Compound, Space group, System, Functional, ⟨ε⊥⟩ [%]
2H-GaS, -, -1.5% [1-100] uniaxial strain, PBE+D3(BJ), 0.359
cadmium zirconium oxide CdZrO3, R3c, +3% [1-100] uniaxial strain, DFT-PBEsol, -1.108
Al3P2As, P3m1, -1% [0001] uniaxial strain, DFT-PBEsol, 0.221
GaAlN2, P3m1, -1% uniaxial strain along [0001], DFT-PBEsol, 0.204
calcite-type GaBO3, R-3c, -1% [1-100] uniaxial strain, DFT-PBEsol, 0.320
copper indium aluminum selenide Cu2InAlSe4, P-3m1, +1.5% [11-20] uniaxial strain, DFT-PBE, -0.373
Mn5Si3-type Y5Si3, -, -1% [0001] uniaxial strain, DFT (r2SCAN), 0.155
intermetallic Mn3Co3Pt2, P-4m2, +0.5% [001] uniaxial strain, DFT-PBE, -0.166